Simulation summary

| formula | space group | system | functional | result |
|---|---|---|---|---|
| Ga3AlP4 | I-42m | Sn substituting for P, 1 in 16 | PET-MAD-S 1.6 (machine-learned potential) | substitution energy E_sub 2.70 eV |
| (110) RhCo3 surface | P4/mmm | t_film = 3.6 Å | GGA-PBEsol | net spin moment 1.60 μB per atom |